Computed values

formula	symmetry	system	functional	remark	net moment [μB per atom]
FeCdIn8 intermetallic	C222	shear strain of +5.4% between the [010] and [100] directions	LAK	-	0.21
Sc2Os3Co2B4	Pbam	-	PBE	-	0.00
zirconium vanadium nitride Zr2VN	P6_3/mmc	constrained to the Zr2AlN lattice	RPBE	-	0.41
titanium zirconium silicide TiZr2Si	R-3m	-	PBE	not the ground state	0.00
MnCuF4	Cmmm	-	PBEsol	-	0.67
barium titanium ruthenium oxide Ba2TiRuO6	Fm-3m	-	LDA	-	0.19
LaMn2Li3 intermetallic	P6/mmm	ε_[1-100] = +1.2%, uniaxial	PW91	-	0.00
PdNi2 intermetallic	Immm	+1.5% [001] uniaxial strain, lateral dimensions fixed	WC	-	0.60